When Ni6ZnSb [P-6m2] is calculated with DFT (r2SCAN) (remark: the magnetic order is undecided), the maximum local moment m_max is 0.32 μB, the magnetisation μ0M is 0.00 T, the magnitude of the spin polarization at the Fermi level is 0.00 % and the energy by which FM order is favored over the best competing order is -4 meV per magnetic atom.
When VSi2O6 [C2/c] is calculated with hybrid DFT (HSE06), the theoretical Eg (direct) is 3.01 eV, the ρ_calc is 3.31 g/cm^3 and the E_compound − E_competing phases is 71 meV/atom.